Calculated properties

Q: What does r²SCAN give for AuSn2Sb [R-3m] (+3% biaxial strain in the (0001) plane)?
A: The lowest zone-center optical phonon frequency (negative if imaginary) is 56.85 1/cm.

Task: estimate the r²SCAN result for Cu₂YMg [Fm3̄m].
Answer: lowest zone-center optical phonon frequency (negative if imaginary) 79.86 1/cm